Computed values

Q: What does HSE06 give for H4PtSr in Immm, no. 71 (+2.25% shear strain between [001] and [100])?
A: The mean distance to the nearest neighbour is 1.811 Å, the shortest distance from Sr to its first shell of neighbours is 2.683 Å and the longest distance from Sr to its first shell of neighbours is 2.763 Å.

Task: estimate the r2SCAN result for Ti2W7 in P-3m1, no. 164 (on the lattice of Hf2W7).
Answer: mean distance to the nearest neighbour 2.740 Å and mean distance from the Ti site to its 14 nearest neighbours 2.976 Å

Task: estimate the PBEsol result for Li7N24Nb12 in P-1, no. 2 (on the lattice of Li7Nb12O24).
Answer: mean distance to the nearest neighbour 1.893 Å and mean distance from the N site to its first shell of neighbours 2.079 Å

Task: estimate the r2SCAN result for ordered Hf0.25Zr0.75S1.5Se0.5 in R-3m, no. 166 (on the lattice of TiZr3S6Se2).
Answer: mean distance to the nearest neighbour 2.564 Å and mean distance from the Hf site to its 6 nearest neighbours 2.530 Å

Q: What does HSE06 give for wurtzite AsGa (+3% biaxial strain in the (11-20) plane, other dimensions held)?
A: The mean distance to the nearest neighbour is 2.491 Å, the shortest distance from Ga to its first shell of neighbours is 2.491 Å and the longest distance from Ga to its first shell of neighbours is 2.533 Å.

Q: What does r2SCAN+rVV10 give for ordered ZrPtSe2.5Te1.5 in Pm, no. 6 (+1.6% uniaxial strain along [100], other dimensions held)?
A: The mean distance to the nearest neighbour is 2.610 Å, the shortest distance from Se to its first shell of neighbours is 2.540 Å and the longest distance from Se to its first shell of neighbours is 2.833 Å.

Q: What does r2SCAN give for HgPd2Sc3 in P4/mmm, no. 123 (on the lattice of Sc3Cu2Hg)?
A: The mean distance to the nearest neighbour is 2.851 Å and the mean distance from the Pd site to its 8 nearest neighbours is 2.829 Å.

Q: What does r2SCAN give for Au2S4SnZn in I-42m, no. 121 (on the lattice of Ag2ZnSnS4)?
A: The mean distance to the nearest neighbour is 2.417 Å and the mean distance from the Au site to its 4 nearest neighbours is 2.522 Å.

Q: What does r2SCAN give for Al9N2Y3 in P-3m1, no. 164 (on the lattice of Al9In3N2)?
A: The mean distance to the nearest neighbour is 2.417 Å and the mean distance from the Y site to its first shell of neighbours is 2.918 Å.

Q: What does PBEsol give for LiSr2CuO4 in P4/mmm (on the lattice of LiSr2AgO4)?
A: The mean distance to the nearest neighbour is 2.102 Å and the mean distance from the Cu site to its 4 nearest neighbours is 1.887 Å.

Task: estimate the PBEsol result for CrN3NbTi in P3m1, no. 156 (+2.25% biaxial strain in the (10-10) plane, other dimensions held).
Answer: mean distance to the nearest neighbour 2.099 Å, shortest distance from N to its first shell of neighbours 2.063 Å and longest distance from N to its first shell of neighbours 2.225 Å

Task: estimate the HSE06 result for Ag15Cl3P4S16 in I-43d, no. 220 (+3% biaxial strain in the (110) plane, other dimensions held).
Answer: mean distance to the nearest neighbour 2.332 Å, shortest distance from Cl to its first shell of neighbours 2.687 Å and longest distance from Cl to its first shell of neighbours 2.698 Å

Task: estimate the r2SCAN result for a sheet of NbMoS4 (+2% biaxial strain in its plane).
Answer: mean distance to the nearest neighbour 2.440 Å, height between the outermost atoms 3.063 Å, shortest distance from S to its first shell of neighbours 2.431 Å and longest distance from S to its first shell of neighbours 2.495 Å

Task: estimate the r2SCAN+D3(BJ) result for 1T-PtSe2 in P-3m1, no. 164 (+3.38% shear strain between [1-100] and [11-20]).
Answer: mean distance to the nearest neighbour 2.501 Å, shortest distance from Se to its first shell of neighbours 2.501 Å and longest distance from Se to its first shell of neighbours 2.528 Å

Task: estimate the PBEsol result for Ag2AsCl6K in R3, no. 146 (on the lattice of KAg2SbCl6).
Answer: mean distance to the nearest neighbour 2.527 Å and mean distance from the As site to its 6 nearest neighbours 2.544 Å

Task: estimate the PBEsol result for a sheet of As5P (+3% biaxial strain in its plane).
Answer: mean distance to the nearest neighbour 2.421 Å, height between the outermost atoms 2.565 Å, shortest distance from As to its first shell of neighbours 2.337 Å and longest distance from As to its first shell of neighbours 2.526 Å

Q: What does r2SCAN give for MgHg3Se3Te in P3m1 (+3% biaxial strain in the (11-20) plane, other dimensions held)?
A: The mean distance to the nearest neighbour is 2.719 Å, the shortest distance from Te to its first shell of neighbours is 2.832 Å and the longest distance from Te to its first shell of neighbours is 2.912 Å.

Q: What does PBEsol give for BiCd4Na4P2Sb in Pm, no. 6 (+2.25% shear strain between [100] and [010])?
A: The mean distance to the nearest neighbour is 2.779 Å, the shortest distance from Bi to its first shell of neighbours is 2.940 Å and the longest distance from Bi to its first shell of neighbours is 3.036 Å.

Q: What does r2SCAN+D3(BJ) give for HfS6TaZr in P3m1, no. 156 (on the lattice of HfZrTaSe6)?
A: The mean distance to the nearest neighbour is 2.551 Å and the mean distance from the S site to its 3 nearest neighbours is 2.551 Å.

Task: estimate the r2SCAN result for F6MnRbV in P312, no. 149 (on the lattice of KMnVF6).
Answer: mean distance to the nearest neighbour 2.045 Å and mean distance from the Rb site to its 6 nearest neighbours 2.686 Å

Task: estimate the r2SCAN result for Al2CoIr in P4/mmm, no. 123 (+3% biaxial strain in the (001) plane, other dimensions held).
Answer: mean distance to the nearest neighbour 2.557 Å, shortest distance from Co to its first shell of neighbours 2.534 Å and longest distance from Co to its first shell of neighbours 2.534 Å

Task: estimate the r2SCAN result for TaSi2 in C2/m (-3% uniaxial strain along [001], other dimensions held).
Answer: mean distance to the nearest neighbour 2.556 Å, shortest distance from Si to its first shell of neighbours 2.495 Å and longest distance from Si to its first shell of neighbours 2.807 Å

Task: estimate the PBEsol result for CoIr2Zr4 in R-3m, no. 166 (+2% biaxial strain in the (0001) plane, other dimensions held).
Answer: mean distance to the nearest neighbour 2.769 Å, shortest distance from Ir to its first shell of neighbours 2.763 Å and longest distance from Ir to its first shell of neighbours 2.842 Å

Task: estimate the r2SCAN result for Bi3GaSnZn in Imm2, no. 44 (+4.5% shear strain between [001] and [100]).
Answer: mean distance to the nearest neighbour 2.760 Å, shortest distance from Zn to its first shell of neighbours 2.699 Å and longest distance from Zn to its first shell of neighbours 2.741 Å

Task: estimate the PBEsol result for FeRh2S4 in P-1, no. 2 (+2% uniaxial strain along [001], other dimensions held).
Answer: mean distance to the nearest neighbour 2.305 Å, shortest distance from S to its first shell of neighbours 2.304 Å and longest distance from S to its first shell of neighbours 2.489 Å

Task: estimate the PBEsol result for Zr4VB3N2 in R-3m (on the lattice of Zr4VC3N2).
Answer: mean distance to the nearest neighbour 2.229 Å and mean distance from the B site to its 6 nearest neighbours 2.268 Å

Task: estimate the r2SCAN result for YLuBi in P4/nmm (on the lattice of YLuSb).
Answer: mean distance to the nearest neighbour 3.123 Å and mean distance from the Bi site to its 9 nearest neighbours 3.188 Å

Task: estimate the PBEsol result for As2BaCo6 in P4/mmm, no. 123 (+2.4% biaxial strain in the (001) plane, other dimensions held).
Answer: mean distance to the nearest neighbour 2.469 Å, shortest distance from As to its first shell of neighbours 2.340 Å and longest distance from As to its first shell of neighbours 2.340 Å

Q: What does HSE06 give for InO4W in P-3m1, no. 164 (-3% biaxial strain in the (10-10) plane, other dimensions held)?
A: The mean distance to the nearest neighbour is 1.884 Å, the shortest distance from W to its first shell of neighbours is 1.738 Å and the longest distance from W to its first shell of neighbours is 1.788 Å.

Task: estimate the r2SCAN result for Fe2AlS2 in I4/mmm (on the lattice of Fe2TlS2).
Answer: mean distance to the nearest neighbour 2.400 Å and mean distance from the Al site to its 20 nearest neighbours 3.557 Å

Task: estimate the PBEsol result for Ge3Pt4V in I4/mmm, no. 139 (on the lattice of VRu4Ge3).
Answer: mean distance to the nearest neighbour 2.565 Å and mean distance from the Pt site to its 8 nearest neighbours 2.592 Å

Task: estimate the HSE06 result for chalcopyrite As2MgSi in I-42d, no. 122 (+1.5% shear strain between [100] and [001]).
Answer: mean distance to the nearest neighbour 2.418 Å, shortest distance from Si to its first shell of neighbours 2.351 Å and longest distance from Si to its first shell of neighbours 2.361 Å